Calculated properties

Crystal & Space group & Theory & Density of states within about 0.2 eV of the Fermi level [states/eV per atom] \\
\hline
PbZn2Te4 & I-42m & LDA & 0.300 \\